r2SCAN+SOC predicts that NbTi2TeSe5 [Cm] has a calculated VBM–CBM gap of 0.00 eV.
DSH gives MgCdSe2 [I-42d] a calculated VBM–CBM gap of 3.14 eV.
N12 predicts that intermetallic CuAl₁₁ [C2/m] has a calculated VBM–CBM gap of 0.00 eV.
PBEsol gives the (110) surface of ScAuZnAl [F-43m] (9.1 Å film) a calculated VBM–CBM gap of 0.00 eV.
sX-LDA predicts that the (100) surface of AgIBr2 [C2/m] (7.4 Å film) has a calculated VBM–CBM gap of 1.46 eV.
HSE06 predicts that TiTaMo2 [Cmcm] has a calculated VBM–CBM gap of 0.00 eV.
HSE03 predicts that the (100) surface of InBi3Te4 [I4/mmm] (16.0 Å film) has a calculated VBM–CBM gap of 0.00 eV.
r2SCAN+rVV10+SOC gives intermetallic BaCd₂ [Imma] a calculated VBM–CBM gap of 0.00 eV.
HSE06 predicts that the (110) surface of Ru4Ni [Immm] (8.6 Å film) has a calculated VBM–CBM gap of 0.00 eV.
HSE06 predicts that the (100) facet of Pb₄CdS₅ (lead cadmium sulfide) [Immm] (8.2 Å slab) has a calculated VBM–CBM gap of 2.10 eV.
PBEsol+DMFT gives Fe2 Ge1 O5 [Cmcm] a calculated VBM–CBM gap of 4.07 eV.
r2SCAN gives Zr3Pt3ZnAl2 [Amm2] a calculated VBM–CBM gap of 0.00 eV.
PBEsol gives the (100) surface of CaNiSiGe2 [I4mm] (4.2 Å film) a calculated VBM–CBM gap of 0.00 eV.
r2SCAN gives the (0001) surface of ErH3O3 [P63/m] (7.0 Å film) (remark: not the ground state; doubtful: the cells may be in different spin or electronic states, so their differences needn't come from the stated change) a calculated VBM–CBM gap of 3.27 eV.
r2SCAN gives Zr4Rh4SbAs3 [P-43m] a calculated VBM–CBM gap of 1.33 eV.
HSE06 gives the (110) surface of Sn2SiGe2 [C2/m] (9.7 Å film) a calculated VBM–CBM gap of 0.00 eV.
HSE12 predicts that the (100) surface of BaHfWN4 [P21/m] (10.8 Å film) has a calculated VBM–CBM gap of 2.67 eV.
HSE06 predicts that Zr₆CuAs₂ (zirconium copper arsenide) [P6̄2m] has a calculated VBM–CBM gap of 0.00 eV.
HSE06 gives the (10-10) surface of HfNi3Ge2 [P63/mmc] (10.5 Å film) a calculated VBM–CBM gap of 0.00 eV.
HSE06 predicts that C2 Hf4 N3 Nb1 (110) [I4mm] (4.5 Å slab) has a calculated VBM–CBM gap of 0.00 eV.
HSE06 gives intermetallic Pd₃Mg [Fmmm] a calculated VBM–CBM gap of 0.00 eV.
r2SCAN predicts that intermetallic NbCuSn [Pnma] has a calculated VBM–CBM gap of 0.00 eV.
rev-vdW-DF2 gives Ti3S5Te [P31m] a calculated VBM–CBM gap of 0.00 eV.
HSEsol gives the (110) surface of Ti3Sn [Cmcm] (5.0 Å film) a calculated VBM–CBM gap of 0.00 eV.
BLYP+SOC gives intermetallic WCo₄Al (101̄0) [P3̄m1] (4.0 Å slab) a calculated VBM–CBM gap of 0.00 eV.
HSE06 predicts that BaAg₂VSe₄ (barium silver vanadium selenide) [I222] has a calculated VBM–CBM gap of 0.00 eV.
LDA gives YAsS4 [P-1] a calculated VBM–CBM gap of 1.41 eV.
HSE06 gives intermetallic CoAg₃Cu₂ (112̄0) [P3m1] (5.4 Å slab) a calculated VBM–CBM gap of 0.00 eV.
PBEsol gives Cu2 Mg1 Se4 Si1 (100) [I4̄2m] (5.7 Å slab) (remark: doubtful: the cells may differ in a second way, such as a distortion that only some of them made, so their differences needn't come from the stated change) a calculated VBM–CBM gap of 2.25 eV.
PBEsol gives Ga3AlN3As [Pm] a calculated VBM–CBM gap of 0.00 eV.
HSE06 gives the (101) surface of NiCuIn4 [P4/mmm] (3.6 Å film) a calculated VBM–CBM gap of 0.00 eV.
PBEsol predicts that CsSnSb (cesium tin antimonide) [C2/m] has a calculated VBM–CBM gap of 0.00 eV.